Calculated properties

YZrSb in I4/mmm, neutral Y vacancy, 30-atom cell by r2SCAN => density of electronic states g(E) within roughly 0.4 eV on either side of the Fermi level 0.892 states/eV per atom
gamma titanium aluminide, Rh substituting for Ti (RhTi), 1 in 16 by PBEsol => density of electronic states g(E) within roughly 0.4 eV on either side of the Fermi level 0.884 states/eV per atom
Sr3Ca4 in I4/mmm, neutral Sr vacancy (next to 6 Ca and 8 Sr), 35-atom cell by HISS => density of electronic states g(E) within roughly 0.4 eV on either side of the Fermi level 1.022 states/eV per atom
tetragonal BaZn<sub>3</sub>Al<sub>4</sub> in P4/mmm by r2SCAN+rVV10+SOC => density of electronic states g(E) within roughly 0.4 eV on either side of the Fermi level 0.312 states/eV per atom
orthorhombic Ta<sub>7</sub>W<sub>5</sub> in Cmmm by r2SCAN => density of electronic states g(E) within roughly 0.4 eV on either side of the Fermi level 0.792 states/eV per atom
D022 MoNi<sub>3</sub> in I4/mmm, neutral Ni-site vacancy (VNi) (site 1 of 2), 36-atom cell by HSE06 => density of electronic states g(E) within roughly 0.4 eV on either side of the Fermi level 0.524 states/eV per atom
tetragonal PdIn<sub>6</sub> in P4/mmm, neutral In interstitial (In<sub>i</sub>), 28-atom cell by HSE06 => density of electronic states g(E) within roughly 0.4 eV on either side of the Fermi level 0.394 states/eV per atom
TiAl3-type Pd3In in I4/mmm, W substituting for In, 1 in 8 by HSEsol => density of electronic states g(E) within roughly 0.4 eV on either side of the Fermi level 0.307 states/eV per atom
rhombohedral Co<sub>3</sub>CuS<sub>8</sub> in R-3 by AM05 => density of electronic states g(E) within roughly 0.4 eV on either side of the Fermi level 0.589 states/eV per atom
monoclinic Pd<sub>3</sub>TeSe<sub>3</sub> in Cm by SG4 => density of electronic states g(E) within roughly 0.4 eV on either side of the Fermi level 0.516 states/eV per atom
hexagonal ZnC in P6<sub>3</sub>/mmc, Ni substituting for Zn (NiZn), 6.25% Ni by TASK => density of electronic states g(E) within roughly 0.4 eV on either side of the Fermi level 0.153 states/eV per atom
tetragonal VW<sub>2</sub>Ge<sub>3</sub>Si<sub>3</sub> in I4mm, In substituting for Ge (In<sub>Ge</sub>) (next to 1 Ge, 4 Si, 1 V and 4 W), 1 in 12 by r2SCAN => density of electronic states g(E) within roughly 0.4 eV on either side of the Fermi level 0.286 states/eV per atom
CrPt5P in P4/mmm by OFR2 => density of electronic states g(E) within roughly 0.4 eV on either side of the Fermi level 0.712 states/eV per atom, spin polarisation near the Fermi level 66.05 %, maximum atom-resolved spin moment 3.235 μ_B
HfZrTi2Si8 in Pm by rev-vdW-DF2 => density of electronic states g(E) within roughly 0.4 eV on either side of the Fermi level 0.282 states/eV per atom
tetragonal RuSn<sub>2</sub> in I4/mcm, Zn substituting for Sn (ZnSn), 1 in 16 by r2SCAN+rVV10 => density of electronic states g(E) within roughly 0.4 eV on either side of the Fermi level 0.608 states/eV per atom
orthorhombic Sr<sub>2</sub>Pt<sub>3</sub>AuGa<sub>4</sub> in C222, Ge substituting for Ga (GeGa) (site 1 of 3), 1 in 12 by r2SCAN+SOC => density of electronic states g(E) within roughly 0.4 eV on either side of the Fermi level 0.456 states/eV per atom
monoclinic Mg<sub>3</sub>Zn<sub>2</sub> in C2/m, Cd substituting for Zn (CdZn), 1 in 12 by HSE06 => density of electronic states g(E) within roughly 0.4 eV on either side of the Fermi level 0.267 states/eV per atom
monoclinic Sc<sub>6</sub>GeTe<sub>5</sub> in C2/m by PBEsol => density of electronic states g(E) within roughly 0.4 eV on either side of the Fermi level 0.556 states/eV per atom
tetragonal Nb<sub>2</sub>Ir<sub>9</sub>Rh in P4/mmm, Au substituting for Ir (AuIr) (site 2 of 4), 11.1% Au by optB86b-vdW => density of electronic states g(E) within roughly 0.4 eV on either side of the Fermi level 0.877 states/eV per atom
tetragonal Ba<sub>2</sub>RuZnN in P4/mmm, F substituting for N (FN), 1 in 6 by GAM => density of electronic states g(E) within roughly 0.4 eV on either side of the Fermi level 0.585 states/eV per atom
W (tungsten), Re at a substitutional site (ReW), 1 in 32 by HSE06 => density of electronic states g(E) within roughly 0.4 eV on either side of the Fermi level 0.382 states/eV per atom
orthorhombic AgAl in Pmmn by r2SCAN => density of electronic states g(E) within roughly 0.4 eV on either side of the Fermi level 0.231 states/eV per atom
CdO in Fm-3m, Er substituting for Cd, 1 in 16 by r2SCAN => density of electronic states g(E) within roughly 0.4 eV on either side of the Fermi level 0.158 states/eV per atom, spin polarisation near the Fermi level -79.30 %, total magnetic moment per cell 2.877 μ_B, maximum atom-resolved spin moment 2.827 μ_B
orthorhombic TaW<sub>3</sub>Mo<sub>4</sub> in Pmmm, neutral W-site vacancy (VW) (site 1 of 2), 32-atom cell by r2SCAN+SOC => density of electronic states g(E) within roughly 0.4 eV on either side of the Fermi level 0.541 states/eV per atom
tetragonal TaRhCo<sub>2</sub> in P4/mmm, Ni substituting for Rh (NiRh), 25% Ni by WC (remark: doubtful: the average over energy may be far from the value at the Fermi level itself, and can even change the other way) => density of electronic states g(E) within roughly 0.4 eV on either side of the Fermi level 0.961 states/eV per atom
monoclinic Pt<sub>4</sub>Au<sub>8</sub>GaSn<sub>11</sub> in C2 by HSE06 => density of electronic states g(E) within roughly 0.4 eV on either side of the Fermi level 0.307 states/eV per atom
tetragonal Hf<sub>3</sub>Ge<sub>2</sub> in P4/mbm, Au substituting for Hf (AuHf) (6-fold site), 1 in 18 by HSE06 => density of electronic states g(E) within roughly 0.4 eV on either side of the Fermi level 0.420 states/eV per atom
cubic MgAgSn in F-43m by LDA => density of electronic states g(E) within roughly 0.4 eV on either side of the Fermi level 0.342 states/eV per atom
monoclinic ScNiAl<sub>4</sub> in P2<sub>1</sub>/m, Ga substituting for Al (GaAl) (4-fold site), 1 in 16 by HSE12+SOC => density of electronic states g(E) within roughly 0.4 eV on either side of the Fermi level 0.229 states/eV per atom
Nb4AlC3 in P63/mmc, Li substituting for Nb (3-fold site), 12.5% Li by WC+SOC => density of electronic states g(E) within roughly 0.4 eV on either side of the Fermi level 0.317 states/eV per atom
NbS in P-3m1 by r2SCAN => density of electronic states g(E) within roughly 0.4 eV on either side of the Fermi level 0.605 states/eV per atom
AuCu5Ga2 in I4/mmm, neutral Cu-on-Ga antisite, 32-atom cell by HSEsol => density of electronic states g(E) within roughly 0.4 eV on either side of the Fermi level 0.236 states/eV per atom